DFT results

gaseous SiCpF2, name: (cyclopentadienyl)difluorosilicon by ωB97M-V//ωB97X-D3(BJ) → Si 3p character of the excess-electron orbital in the relaxed anion 30 %, C 2p character of the excess-electron orbital in the relaxed anion 30 %, Si 3s character of the excess-electron orbital in the relaxed anion 26 %, F 2p character of the excess-electron orbital in the relaxed anion 9 %, rms radius of the anion orbital holding the extra electron after geometry relaxation 2.0 Å